Calculated properties

Within HISS, IrNbTaTi in F-43m is found to have a density of states within about 0.2 eV of the Fermi level of 0.696 states/eV per atom and a mean Fermi velocity of 4.015 10⁵ m/s.
Ga3InP3As in R3m (biaxially strained by -1% in the (0001) plane) was studied in GW (G₀W₀@HSE06), where its calculated smallest direct gap equals 1.472 eV.
Within PET-OMat-S (machine-learned potential), Ga4CuIr in I422 is found to have an elastic constant C44 of 20.54 GPa, a Poisson's ratio (Hill average) of 0.393, a longitudinal speed of sound in a polycrystal of 3.951 km/s, a transverse speed of sound in a polycrystal of 1.662 km/s and an elastic Debye temperature of 222.3 K.
La4PAsSb2 in P2/m (+1% uniaxial strain along [001]) was studied in DFT-r2SCAN, where its density of states within about 0.2 eV of the Fermi level equals 0.074 states/eV per atom, its energy relative to the unstrained cell equals 0.817 meV/atom and its uniaxial stress, positive in tension equals 0.822 GPa.
Within DFT-HSE06, AgCuMgSiSe4 in I-4 is found to have a highest zone-centre vibration of the computed cell of 418.1 cm⁻¹ and an energy of mixing from MgCu2SiSe4 and MgAg2SiSe4 in the I-42m structure of 4.506 meV/atom.
Within MACE-MPA-0 (machine-learned potential), ZrTaP in P-62m is found to have a volume of 16.8 Å³ per atom.
beta-MgAgSb in P4/nmm (+1.5% biaxial strain in the (100) plane) was studied in CHGNet 0.3.0 (machine-learned potential) (remark: without LO-TO splitting), where its top optical phonon equals 108 cm⁻¹.
GaBa2O4 in I4/mmm was studied in HSEsol, where its density of states within about 0.2 eV of the Fermi level equals 0.753 states/eV per atom.
Within rVV10, Ti3S2Te4 in P3m1 is found to have an energy of formation of -0.92 eV per atom.
CoFe2 in I4/mmm (under 4 GPa) was studied in MEAM (force field), where its volume equals 11.4 Å³ per atom.
Within DFT-PBEsol, Al2CuNi3 in P4/mmm is found to have a lowest optical phonon at the zone centre (negative if imaginary) of 148.5 cm⁻¹.
Within PBE0, Hg2MgSeTe2 in P3m1 is found to have a calculated band gap of 0.90 eV.
Within HSE12, eta-Ti3N2 in R-3m (at 15 GPa) is found to have a calculated band gap of 0.00 eV.
Within GLLB-SC, AlB2N3 in Imm2 (under 5 GPa) is found to have a calculated smallest direct gap of 5.633 eV.
SrBa7Si16 in Pm was studied in DFT-r2SCAN, where its density equals 3.577 g/cm³, its mean distance to the nearest neighbour equals 2.725 Å, its lattice constant a equals 8.943 Å, its lattice constant b equals 6.727 Å, its lattice constant c equals 11.56 Å and its β of the conventional cell equals 90.10 °.
Sr5BaS2Se4 in Cm was studied in DFT-HSE06, where its energy of mixing from Ba3SSe2 and Sr3SSe2 in the P-3m1 structure equals 8.270 meV/atom.
Al3RhTa2 in P6_3/mmc was studied in WC, where its calculated band gap equals 0.00 eV.
Within DFT-HSE06, InTlSeCl6 in I-4 (-0.8% [001] uniaxial strain) is found to have a calculated band gap of 2.89 eV.
Within DFT-r2SCAN, Al2AuPt2Ru in P-4m2 (keeping the RuPt2CuAl2 lattice) is found to have a resistivity from phonons at 300 K (in the basal plane) of 22.32 μΩ cm, a resistivity from phonons at 300 K (along c) of 84.59 μΩ cm, an electron-phonon coupling constant λ of 0.269 and an electrons' mean free path at 300 K of 6.816 nm.
Pt2HfS2Se4 in Cm was studied in BEEF-vdW (remark: doubtful: it relaxed to a cell whose proportions differ from the given one's by over 8%), where its hole mass (harmonic mean over directions) equals 0.893 m_e.
Ga2ScSr in Amm2 was studied in WC, where its energy of formation equals -0.45 eV per atom.
Ca2ZnO3 in Pnma was studied in DFT-PBEsol, where its elastic Debye temperature equals 533.9 K.
Within optPBE-vdW, CdSiS3 in R-3 is found to have a lowest optical phonon at the zone centre (negative if imaginary) of 45.40 cm⁻¹.
CuAu2FrTe2 in C2/m was studied in r2SCAN+D3(BJ), where its mean electron mass equals 0.25 electron masses.